At the PET-OMAD-S+D3(BJ) (machine-learned potential) level, the Va_As^× defect (site 2 of 2) in TaNbAsP (space group Pc) (32-atom cell, from the pure elements) shows a ΔEf of 4.09 eV.
According to r²SCAN, a slab model of the (10-10) surface of Y4PdZn2Al (about 7 Å thick ({211} on the underlying cubic axes)) has an electron work function of 3.22 eV.
At the GGA-PBEsol level, GaAs (gallium arsenide) (space group P42/mnm) shows a Hill-averaged shear modulus GH of 25.79 GPa, a modulus of elasticity (Hill average) of 68.31 GPa, an elastic constant C11 of 83.65 GPa, an elastic constant C12 of 61.94 GPa, an elastic constant C13 of 40.36 GPa and an elastic constant C33 of 133.8 GPa. Experiment gives GaAs (F-43m) a Young's modulus of 116 GPa. Experiment gives GaAs (phase not stated) a shear modulus of 46.6 GPa (isotropic average).
At the PET-OMat-S (machine-learned potential) level, the Va_Ga^× defect in Sc3GaN4 (space group C2/m) (32-atom cell, from the pure elements) shows a ΔEf of 5.04 eV.
At the rVV10 level, the Sb_Nb defect (site 2 of 2) in SnNb2MoS8 (space group P3m1) (1 in 6) shows an a-axis length of 3.444 angstrom, a cell length c of 24.39 angstrom, a ⟨dNN⟩ (dopant site, 6-fold coordination) of 2.742 angstrom and a volumetric strain based on volume per atom of 2.159 %.
At the r²SCAN level, FeCo2Al8 (space group Immm) (remark: not the ground state) shows an electronic DOS in a window of about ±0.4 eV centered on the Fermi energy of 0.243 states/eV per atom, an electron spin polarization in an energy window around EF of 15.65 % and a largest atomic spin magnetic moment of 1.444 μB.
According to GGA-PBEsol, As substituting for O (5-fold site) in LaVO3 (space group Pnma) (1 in 24) (remark: not the ground state) has an electronic DOS in a window of about ±0.4 eV centered on the Fermi energy of 0.472 states/eV per atom, an electron spin polarization in an energy window around EF of 80.14 %, a M_tot per cell of 14.98 μB and a largest atomic spin magnetic moment of 1.453 μB.
According to GGA-PBEsol, Ga5AlAs2Sb4 (space group Pm) has a bulk modulus of 56 GPa.
According to LDA, the Pt_Al defect in 2H-silver aluminate (12.5% Pt) (remark: doubtful) has a M_tot per cell of 0.000 μB and a largest atomic spin magnetic moment of 0.000 μB.
At the r²SCAN level, KH4MnO2Cl3 (space group P-1) shows a largest atomic spin magnetic moment of 4.404 μB.
At the GGA-PBEsol level, the Va_Sb^× defect (site 2 of 3) in In4Ga3As4Sb3 (space group Cm) (42-atom cell, from the pure elements) (remark: doubtful) shows a ΔEf of 1.12 eV.
At the r²SCAN level, a Sr2ZnO3(001) slab (space group C2/c) (5.9 Å film) shows an ionisation energy of 4.49 eV.